DFT results

| crystal | system | method | remark | result |
|---|---|---|---|---|
| Mo (110), bare | p-toluidine adsorbed, 1.12 nm² surface unit cell | transition-state theory on rev-vdW-DF2//r²SCAN+rVV10 | this method missed its lab check on desorption | Arrhenius Ea for molecular desorption at 250 °C 3.25 eV; log10 of the rate coefficient for molecular desorption in s⁻¹ at 150 °C -18.7; log10 of the rate coefficient for molecular desorption in s⁻¹ at 250 °C -11.2; log10 of the rate coefficient for molecular desorption in s⁻¹ at 350 °C -6.2; log10 of the rate coefficient for molecular desorption in s⁻¹ at 450 °C -2.7 |
| amorphous HfO2 with 6.7×10¹⁴ OH/cm² | (1,3-cyclohexadiene)(p-cymene)ruthenium adsorbed, 1.19 nm² surface unit cell | transition-state theory on r²SCAN+rVV10 | not checked against measurements; one patch of a glass that a learned potential made | Arrhenius Ea for molecular desorption at 250 °C 1.34 eV; log10(ν_des / s⁻¹) for desorption of the intact molecule at 250 °C 18.6; log10 of the rate coefficient for molecular desorption in s⁻¹ at 150 °C 2.6; log10 of the rate coefficient for molecular desorption in s⁻¹ at 250 °C 5.7; log10 of the rate coefficient for molecular desorption in s⁻¹ at 350 °C 7.7; log10 of the rate coefficient for molecular desorption in s⁻¹ at 450 °C 9.2 |
| amorphous SiO2 with 4.1×10¹⁴ OH/cm² | (cyclopentadienyl)tris(dimethylamido)hafnium adsorbed on a full inhibitor layer of trimethoxy(phenyl)silane (bound by SiPh(OMe)3 + H* → SiC8H11O2* + CH4O; 2.1 per nm²), 1.45 nm² surface unit cell | transition-state theory on r²SCAN+rVV10 | not checked against measurements; one patch of a glass that a learned potential made; the slab has a lower form; with estimated vibrations | Arrhenius Ea for molecular desorption at 250 °C 0.67 eV; log10(ν_des / s⁻¹) for desorption of the intact molecule at 250 °C 19.1; log10 of the rate coefficient for molecular desorption in s⁻¹ at 150 °C 11.2; log10 of the rate coefficient for molecular desorption in s⁻¹ at 250 °C 12.7 |
| W (110), bare | tetrakis(dimethylamido)hafnium adsorbed on a full inhibitor layer of iodoethane (bound by EtI → C2H4* + I* + ½ H2; 2.7 per nm²), 1.48 nm² surface unit cell | transition-state theory on r²SCAN+rVV10 | not checked against measurements; with estimated vibrations | Arrhenius Ea for molecular desorption at 250 °C 0.70 eV; log10(ν_des / s⁻¹) for desorption of the intact molecule at 250 °C 19.1; log10 of the rate coefficient for molecular desorption in s⁻¹ at 150 °C 10.7; log10 of the rate coefficient for molecular desorption in s⁻¹ at 250 °C 12.3 |
| amorphous Al2O3 with 7.2×10¹⁴ OH/cm² | H2O adsorbed on a full inhibitor layer of acetic acid (bound by AcOH + OH* → C2H3O2* + H2O; 5.4 per nm²), 1.11 nm² surface unit cell | transition-state theory on rev-vdW-DF2//r²SCAN+rVV10 | r2SCAN+rVV10 missed its lab check on layers' densities and losses; one patch of a glass that a learned potential made; the slab has a lower form | Arrhenius Ea for molecular desorption at 250 °C 0.83 eV; log10 of the rate coefficient for molecular desorption in s⁻¹ at 150 °C 7.5; log10 of the rate coefficient for molecular desorption in s⁻¹ at 250 °C 9.4; log10 of the rate coefficient for molecular desorption in s⁻¹ at 350 °C 10.7; log10 of the rate coefficient for molecular desorption in s⁻¹ at 450 °C 11.6 |
| amorphous TiO2 with 4.1×10¹⁴ OH/cm² | tris(acetylacetonato)ruthenium adsorbed, 1.46 nm² surface unit cell | transition-state theory on r²SCAN+rVV10 | not checked against measurements; a lower, reacted state exists; one patch of a glass that a learned potential made | Arrhenius Ea for molecular desorption at 250 °C 1.41 eV; log10(ν_des / s⁻¹) for desorption of the intact molecule at 250 °C 20.5; log10 of the rate coefficient for molecular desorption in s⁻¹ at 150 °C 3.7; log10 of the rate coefficient for molecular desorption in s⁻¹ at 250 °C 6.9; log10 of the rate coefficient for molecular desorption in s⁻¹ at 350 °C 9.1; log10 of the rate coefficient for molecular desorption in s⁻¹ at 450 °C 10.6 |
| amorphous Si3N4 surface with 4.3 NH2 nm⁻² and 4.3 NH nm⁻² | Mo(CO)6 adsorbed on a full inhibitor layer of butyltrihydroxysilane (bound by Si(nBu)(OH)3 + NH2* → SiC4H11O3* + NH3; 3.4 per nm²), less one molecule per cell,, 1.16 nm² surface unit cell | transition-state theory on rev-vdW-DF2//r²SCAN+rVV10 | not checked against measurements; one patch of a glass that a learned potential made; the reference layer relaxed to a lower form; the slab has a lower form; with estimated vibrations | Arrhenius Ea for molecular desorption at 250 °C 0.63 eV; log10 of the rate coefficient for molecular desorption in s⁻¹ at 150 °C 8.9; log10 of the rate coefficient for molecular desorption in s⁻¹ at 250 °C 10.4; log10 of the rate coefficient for molecular desorption in s⁻¹ at 350 °C 11.3 |
| clean TiN (100) facet | tetrakis(dimethylamido)hafnium adsorbed on a full inhibitor layer of trimethoxy(propyl)silane (bound by Si(nPr)(OMe)3 → SiC5H13O2* + CH3O*; 1.7 per nm²), less one molecule per cell,, 1.78 nm² surface unit cell | transition-state theory on rev-vdW-DF2//r²SCAN+rVV10 | not checked against measurements; its electronic state is in doubt; with estimated vibrations | Arrhenius Ea for molecular desorption at 250 °C 0.78 eV; log10 of the rate coefficient for molecular desorption in s⁻¹ at 150 °C 9.8; log10 of the rate coefficient for molecular desorption in s⁻¹ at 250 °C 11.6; log10 of the rate coefficient for molecular desorption in s⁻¹ at 350 °C 12.8 |
| Ru (0001), bare | bis(ethylcyclopentadienyl)ruthenium adsorbed on a full inhibitor layer of 3-hexyne (bound by hexyne → C6H9* + ½ H2; 3.2 per nm²), less one molecule per cell,, 1.57 nm² surface unit cell | transition-state theory on rev-vdW-DF2//r²SCAN+rVV10 | not checked against measurements; with estimated vibrations | Arrhenius Ea for molecular desorption at 250 °C 0.55 eV; log10 of the rate coefficient for molecular desorption in s⁻¹ at 150 °C 11.7; log10 of the rate coefficient for molecular desorption in s⁻¹ at 250 °C 13.0 |
| Pt (111), bare | HfCl4 adsorbed on a full inhibitor layer of aniline (bound by aniline → aniline*; 1.8 per nm²), less one molecule per cell,, 1.67 nm² surface unit cell | transition-state theory on rev-vdW-DF2//r²SCAN+rVV10 | not checked against measurements; with estimated vibrations | Arrhenius Ea for molecular desorption at 250 °C 2.16 eV; log10 of the rate coefficient for molecular desorption in s⁻¹ at 150 °C -8.6; log10 of the rate coefficient for molecular desorption in s⁻¹ at 250 °C -3.6; log10 of the rate coefficient for molecular desorption in s⁻¹ at 350 °C -0.3 |
| clean C54-TiSi2(001) surface | tetrakis(dimethylamido)hafnium adsorbed on a full inhibitor layer of pyridine (bound by pyridine → C5H4N* + H*; 3.8 per nm²), less one molecule per cell,, 1.57 nm² surface unit cell | transition-state theory on optB88-vdW//r²SCAN+rVV10 | not checked against measurements; the slab has a lower form; with estimated vibrations | Arrhenius Ea for molecular desorption at 250 °C 1.05 eV; log10 of the rate coefficient for molecular desorption in s⁻¹ at 150 °C 6.5; log10 of the rate coefficient for molecular desorption in s⁻¹ at 250 °C 8.9; log10 of the rate coefficient for molecular desorption in s⁻¹ at 350 °C 10.6 |
| hydroxylated (-111) surface of monoclinic ZrO2, with 4.5 bridging OH groups per nm² | tricarbonyl(trimethylenemethane)ruthenium adsorbed on a full inhibitor layer of (dimethylamino)trimethylsilane (bound by SiMe3(NMe2) + H* → SiC3H9* + C2H7N; 3.0 per nm²), less one molecule per cell,, 1.33 nm² surface unit cell | transition-state theory on ωB97M-V//r²SCAN+rVV10 | not checked against measurements; with estimated vibrations | Arrhenius Ea for molecular desorption at 250 °C 0.84 eV; log10 of the rate coefficient for molecular desorption in s⁻¹ at 150 °C 7.4; log10 of the rate coefficient for molecular desorption in s⁻¹ at 250 °C 9.3; log10 of the rate coefficient for molecular desorption in s⁻¹ at 350 °C 10.6 |
| Co(0001), with a full layer of H in fcc hollows | (dimethylamino)trimethylsilane adsorbed, 0.84 nm² cell | transition-state theory on rev-vdW-DF2//r²SCAN+rVV10 | not checked against measurements; another reaction may be faster | Arrhenius Ea for molecular desorption at 250 °C 0.49 eV; log10 of the rate coefficient for molecular desorption in s⁻¹ at 150 °C 10.9; log10 of the rate coefficient for molecular desorption in s⁻¹ at 250 °C 12.0; log10 of the rate coefficient for molecular desorption in s⁻¹ at 350 °C 12.8 |
| AlN(0001), with NH2 on three in four of the top Al atoms and NH3 on the rest | (cyclopentadienyl)tris(dimethylamido)hafnium adsorbed, 1.00 nm² cell | transition-state theory on ωB97M-V//r²SCAN+rVV10 | not checked against measurements; the polar slab has an unscreened field | Arrhenius Ea for molecular desorption at 250 °C 0.80 eV; log10 of the rate coefficient for molecular desorption in s⁻¹ at 150 °C 9.6; log10 of the rate coefficient for molecular desorption in s⁻¹ at 250 °C 11.4; log10 of the rate coefficient for molecular desorption in s⁻¹ at 350 °C 12.7 |
| Cu (111), bare | H2O adsorbed on a full inhibitor layer of pyrrole (bound by pyrrole → C4H4N* + ½ H2; 4.0 per nm²), 1.48 nm² surface unit cell | transition-state theory on r²SCAN+rVV10 | this method missed its lab check on layers' densities and losses; includes a rearrangement of the surface | Arrhenius Ea for molecular desorption at 250 °C 0.43 eV; log10(ν_des / s⁻¹) for desorption of the intact molecule at 250 °C 16.6; log10 of the rate coefficient for molecular desorption in s⁻¹ at 150 °C 11.5; log10 of the rate coefficient for molecular desorption in s⁻¹ at 250 °C 12.5 |
| clean NiAl (110) facet | MoCl5 adsorbed on a full inhibitor layer of aniline (bound by aniline → C6H6N* + ½ H2; 4.3 per nm²), 0.92 nm² surface unit cell | transition-state theory on optB88-vdW//r²SCAN+rVV10 | not checked against measurements; the adsorbed precursor is ionized, so this holds only at about one per cell; with estimated vibrations | Arrhenius Ea for molecular desorption at 400 °C 0.77 eV; log10 of the rate coefficient for molecular desorption in s⁻¹ at 250 °C 9.4; log10 of the rate coefficient for molecular desorption in s⁻¹ at 400 °C 11.1; log10 of the rate coefficient for molecular desorption in s⁻¹ at 550 °C 12.1 |